Computed values

substitutional Rh at the Al site 4.4 Å below the Al/Ir-terminated IrAl(110) surface by BEEF-vdW on rescaled rev-vdW-DF2 geometries (remark: the same calculation in rev-vdW-DF2 missed its lab check on pure metals) => substitution energy (Rh taken from solid Rh, Al returned to solid Al) 3.31 eV
4H-SiC, phosphorus-vacancy pair (P(C)–Va(Si)), Si at the h site, C at the k site, total moment 0 μB for q = -1 and 1 μB for q = -2, metastable geometry for q = -2 by DD-r²SCAN (remark: the same atoms are lower as another defect) => mass-weighted displacement ΔQ between the charge states (-1/-2) 1.99 amu^½ Å, largest displacement of an atom between the charge states (-1/-2) 0.28 Å
BCl3(ads) → BCl2(ads) + Cl(ads) on the Cu(111) surface by harmonic transition-state theory on RPBE//rev-vdW-DF2 (remark: the reactant is unbound in this method, so this means little) => log10 of the forward rate constant in s⁻¹ (200 °C) 10.7, log10 of the forward rate constant in s⁻¹ (300 °C) 11.1, log10 of the forward rate constant in s⁻¹ (400 °C) 11.4
near-interfacial O vacancy with incorporated hydrogen and fluorine in the all-amorphous SiO2/InGaZnO4 heterostructure (model no. 2), in the amorphous InGaZnO4, 6.6 Å away from interface 1 by HSE06 (remark: one site in one model; one charge is only metastable; the glass itself may hold the carrier; this method missed its lab check) => transition level above valence band of amorphous InGaZnO4 (+2/0) 2.92 eV
(OH + H)/Si(100)-(2×1) with one pair on every dimer and all pairs oriented alike along the row, band of the bend of OH bonded to Si (3 modes per cell) at the reacting site before the step O-H* + HfCl4 → O-HfCl3* + HCl, simulation cell of 1.2 nm² by rev-vdW-DF2 => harmonic wavenumber (intensity-weighted mean) 882 cm-1
Al3Sc (Pm-3m), Mg on Sc's site, rich limits set by the pure elements or spontaneous vacancies, ignoring other compounds by PBEsol on r²SCAN geometries (remark: not checked against measurements) => solution energy (Al-rich, Mg from bulk Mg) 0.37 eV, solution energy (Sc-rich, Mg from bulk Mg) 2.27 eV
interstitial H near the interfaces of SiO2 on 4H-SiC(0001) and (000-1), 4.7 Å into the 4H-SiC from interface 2, the C face, (000-1), of 4H-SiC against SiO2, bonded to 1 C + 1 Si at charge +1, bonded to 3 Si at charge -1 by HISS (remark: one site in one model; the same calculation in HSE06 missed its lab check) => transition level above valence band of 4H-SiC (+1/-1) 2.13 eV
underdense amorphous InGaZnO4 of density 5.53 g/cm³, O vacancy (charge +1; the missing O was bonded to 3 In; nearest metals In at 2.1 Å, In at 2.3 Å, In at 2.4 Å, Ga at 3.6 Å and Zn at 3.7 Å) by LAK on r²SCAN geometries (remark: not checked against measurements; a learned potential made the glass; this form is never the stable one in HSE06) => standard deviation of the whole ESR pattern from In, Ga and H hyperfine splittings 522.9 mT, standard deviation of the whole ESR pattern from In, Ga and H hyperfine splittings (without the nucleus that adds most) 24.6 mT, participation ratio of the spin (as a share of a cell of about 170 atoms) 0.039
GaF2 + CH3F abstraction channel of the gas-phase GaF3 + CH3 reaction by transition-state theory with Eckart tunneling on r²SCAN-D4//ωB97X-D3(BJ) => log10 of the rate constant in cm³ molecule⁻¹ s⁻¹ (100 °C, high-pressure limit) -23.3, log10 of the rate constant in cm³ molecule⁻¹ s⁻¹ (200 °C, high-pressure limit) -20.9, log10 of the rate constant in cm³ molecule⁻¹ s⁻¹ (300 °C, high-pressure limit) -19.3, log10 of the rate constant in cm³ molecule⁻¹ s⁻¹ (400 °C, high-pressure limit) -18.2
β-ZrF4(100), reaction Zr* + 4 F* + 4 CH4(g) → Zr vacancy + Zr(CH3)4(g) + 4 HF(g) at a top Zr atom (originally bonded to 6 F), 1.54 nm² cell by ωB97M-V//r²SCAN+rVV10 (remark: r2SCAN+rVV10 missed its lab check on which materials etch) => overall reaction energy per atom removed 13.33 eV
CH3C(C)OH(ads) → CH3C(C)O(ads) + H(ads) on the Ru(0001) surface by rev-vdW-DF2 => O-H distance in the transition state (breaking bond) 1.44 Å, magnitude of the transition state's imaginary frequency (rigid slab) 1073 cm-1, net Bader charge on the adsorbate in the transition state -0.42 e, zero-point correction to the forward barrier -0.19 eV
bare Co(0001), reaction [C2H3O2]* + HfCl4 → Cl* + [C2H3O2]HfCl3* at a full inhibitor layer of acetic acid (bound by AcOH → C2H3O2* + ½ H2; 6.8 per nm²), less one molecule per cell,, 1.47 nm² cell by rev-vdW-DF2//r²SCAN+rVV10 (remark: not checked against measurements) => reaction energy (from the separated reactants to the adsorbed products) -2.03 eV
gaseous CF3CH2CH2 by ωB97M-V//ωB97X-D3(BJ) (remark: not checked against measurements) => adiabatic ionization energy 8.67 eV
surface-hydroxylated (0001) α-Al2O3 (areal density of bridging OH = 15.3 nm⁻²), Si atom (in ClHSi; bonded to H and Cl, and to 2 O of the surface) of the adsorbed product of the step O-H* + O-SiHCl2* → (O)2SiHCl* + HCl (earlier: SiHCl3 binds at O-H and loses Cl as HCl), surface coverage 0.73 nm⁻² by PBEsol ΔSCF on r²SCAN+rVV10 geometries (remark: its lab check passed, but had no case like this; the product may have lower forms) => core-level Si 2p3/2 binding energy (from the vacuum level of the adsorbate-free surface, calibrated to one measured line) 105.90 eV
amorphous HfO2 with 6.7 OH per nm², intact adsorbed SiMe3(OMe), coverage 0.84 per nm² by r²SCAN on r²SCAN+rVV10 geometries (remark: one small patch, and a learned potential made the glass) => shift of the vacuum level by the adsorbate (relative to the adsorbate-free surface) -0.37 eV
beta-Ga2O3 (C2/m), silicon-oxygen pair (Si(Ga)–O(i)), charge 0, spin 1/2, on the Ga site with 4 O at a mean 1.84 Å, about C1 symmetry, nucleus: Ga with 6 O at 1.92 to 2.09 Å, 3.38 Å from the atom with the most spin by DD-PBE0 on HSE06 geometries (remark: this charge is never the stable one) => quadrupole coupling eQVzz/h of ⁶⁹Ga -12.9 MHz, net spin on the atom (in its Voronoi cell) -0.001 electrons